Simulation summary

## KO (space group Cmce, #64), (110) surface, 4.8 Å film
HISS results
remark: doubtful: it includes the strain energy of another functional's geometry
surface energy per unit area: 0.3 J/m^2

## TiGeO4 (space group I-4m2), (100) surface, 9.3 Å film
r2SCAN+SOC results
remark: doubtful: it includes the strain energy of another functional's geometry
surface energy per unit area: 1.1 J/m^2

## ZrRhCuSi$_{2}$ (space group I$\bar{4}$m2, #119), (100) surface, 5.6 Å film
r2SCAN+SOC results
surface energy per unit area: 2.2 J/m^2

## TlInF$_{3}$ (space group I4/mmm, #139), (101) surface, 12.7 Å film
r2SCAN results
surface energy per unit area: 0.7 J/m^2

## Cs2TiBr5I (space group I4mm), (100) surface, 7.7 Å film
r2SCAN results
surface energy per unit area: 0.1 J/m^2

## VMnAl$_{2}$ (space group F$\bar{4}$3m, #216), (110) surface, 4.1 Å film
PBEsol results
surface energy per unit area: 2.2 J/m^2

## InGaSSe (space group Pmn2$_{1}$, #31), (110) surface, 11.8 Å film
PBEsol results
remark: doubtful: the cells may differ in a second way, such as a distortion that only some of them made, so their differences needn't come from the stated change
surface energy per unit area: 0.3 J/m^2

## ScZrCoSi$_{2}$ (space group C2/m, #12), (010) surface, 7.7 Å film
vdW-DF3-opt1 results
remark: doubtful: it includes the strain energy of another functional's geometry
surface energy per unit area: 2.5 J/m^2

## Pd2Au3Sn2 (space group C2/m), (100) surface, 9.2 Å film
HSE06 results
remark: doubtful: it includes the strain energy of another functional's geometry
surface energy per unit area: 0.9 J/m^2

## Ru$_{2}$PtNiAl$_{4}$ (space group R$\bar{3}$m, #166), (11$\bar{2}$0) surface, 4.2 Å film
r2SCAN results
surface energy per unit area: 2.2 J/m^2

## Ta$_{3}$Mo (space group Pmma, #51), (100) surface, 4.6 Å film
optPBE-vdW results
remark: doubtful: it includes the strain energy of another functional's geometry
surface energy per unit area: 2.6 J/m^2

## Hf$_{2}$C (space group R$\bar{3}$m, #166), (11$\bar{2}$0) surface, 4.9 Å film
MACE-MPA-0 (machine-learned potential) results
surface energy per unit area: 2.4 J/m^2

## Ca3IrIn3Ge2 (space group P-62m), (10-10) surface, 19.0 Å film
PET-OMAD-S (machine-learned potential) results
surface energy per unit area: 0.9 J/m^2

## Ba$_{4}$CaF$_{10}$ (space group I4/m, #87), (100) surface, 9.5 Å film
r2SCAN+SOC results
remark: doubtful: it includes the strain energy of another functional's geometry
surface energy per unit area: 1.0 J/m^2

## BeCu (space group Pm-3m), (110) surface, 15.1 Å film
r2SCAN results
surface energy per unit area: 2.0 J/m^2

## Hf$_{4}$PdCu (space group P4/mmm, #123), (110) surface, 11.2 Å film
PET-MAD-S 1.6 (machine-learned potential) results
surface energy per unit area: 2.0 J/m^2